Computed values

Ni$_{0.746}$Al$_{0.254}$ [Fm$\bar{3}$m, No. 225], random mixed crystal / r2SCAN meta-GGA / heat of mixing: -294.6 meV atom⁻¹ / regular-solution interaction parameter: -1.555 eV per shared site / total spin moment per atom: 0.24 μB/atom / mass density: 7.54 g/cc / relative excess volume V^E/V$_{Vegard}$: -5.1 %
Cu$_{0.125}$Ag$_{0.875}$AlS$_2$ [I$\bar{4}$2d, No. 122], random mixed crystal / r2SCAN meta-GGA / heat of mixing: 5.9 meV atom⁻¹ / regular-solution interaction parameter: 0.214 eV per shared site / mass density: 3.85 g/cc / relative excess volume V^E/V$_{Vegard}$: -0.1 %
Be0.967V0.033Se [F-43m], random alloy / r2SCAN meta-GGA / heat of mixing: 15.7 meV atom⁻¹ / regular-solution interaction parameter: 0.972 eV per shared site / total spin moment per atom: 0.05 μB/atom / mass density: 4.25 g/cc / relative excess volume V^E/V$_{Vegard}$: 0.3 %
V$_{0.5}$Ge$_{0.5}$O$_2$ [P4$_2$/mnm, No. 136], random mixed crystal / r2SCAN+U / heat of mixing: -3.7 meV atom⁻¹ / regular-solution interaction parameter: -0.044 eV per shared site / total spin moment per atom: 0.17 μB/atom / mass density: 5.43 g/cc / relative excess volume V^E/V$_{Vegard}$: -0.2 %